| compound | symmetry | theory | magnetization M [Bohr magnetons per atom] |
|---|---|---|---|
| Li2GeAs2 | C2/c | r2SCAN | 0.0 |